DFT results

MoReSbS2 in Pm
functional: DFT-PBE
average distance from Mo to its 3 nearest neighbors: 2.373 angstrom
average distance from Re to its 3 nearest neighbors: 2.349 angstrom